First-principles data

According to r2SCAN meta-GGA, HfZr₃N₄ (Pm-3m) has a bulk modulus of 269 GPa.

Measurements on NaNO3 (R-3c) find a bulk modulus of 26.7 GPa. According to r2SCAN+rVV10, calcite-type NaNO₃ has a bulk modulus of 36 GPa.

According to r2SCAN+rVV10, GaAl₄As₅ (Cmc2₁) has a bulk modulus of 77 GPa.

At the r2SCAN meta-GGA level, LaMg₂Si₂ (P4/mmm) shows a bulk modulus of 69 GPa.

At the r2SCAN+rVV10 level, Zn2SiO4 (I-42d) shows a bulk modulus of 151 GPa.

According to r2SCAN meta-GGA, NaCuI₂ (P3m1) has a bulk modulus of 23 GPa.

At the r2SCAN meta-GGA level, NaCrTiO₄ (Pmmn) shows a bulk modulus of 88 GPa.

According to r2SCAN meta-GGA, Heusler Co2MnSb (Fm-3m) has a bulk modulus of 182 GPa.

According to r2SCAN+rVV10, Ba₇Bi₂O₁₂ (R32) has a bulk modulus of 80 GPa.

At the r2SCAN meta-GGA level, Bi₂MgCdZnBr₁₂ (P312) shows a bulk modulus of 11 GPa.

At the r2SCAN meta-GGA level, Ta5Mo2C5 (I4/mmm) shows a bulk modulus of 313 GPa.

At the r2SCAN+rVV10 level, IrSb₂ (P2₁/c) shows a bulk modulus of 134 GPa.